clean anatase TiO2 (101) slab, reaction Ti* + 2 In(CH3)3(g) → [2 In in Ti's place, with 2 CH3 adsorbed]* + Ti(CH3)4(g) at a top Ti atom (originally bonded to 5 O), 1.55 nm² cell; RPBE//r²SCAN+rVV10 (remark: not checked against measurements; a state may be metastable); reaction energy of the conversion 3.49 eV
clean (110) facet of rutile-structured SnO2, reaction Sn* + 2 GaCl3(g) → [2 Ga in Sn's place, with 2 Cl adsorbed]* + SnCl4(g) at a top Sn atom (originally bonded to 5 O), 1.29 nm² cell; HSE06-D3(BJ)//r²SCAN+rVV10 (remark: not checked against measurements; sensitive to the slab's thickness; the new atom lies far from the old one's site); reaction energy of the conversion -2.68 eV